Compound	Space group	Theory	Lattice thermal conductivity along the most conductive direction at 300 K (BTE, r2SCAN) [W m-1 K-1]
Ag2InGaSe4	I-4	r²SCAN	0.70